*MoOCl4 → *MoOCl3 + *Cl on Mo(321) predosed with boron to 16.2 atoms nm⁻², 1.11 nm² cell; rev-vdW-DF2 (remark: this method missed its lab check on clean surfaces' barriers; the search may have missed a lower arrangement of the layer); energy of the transition state relative to the gas-phase reactant: -3.85 eV; energy of the transition state less that on the clean surface, both relative to the gas: 2.94 eV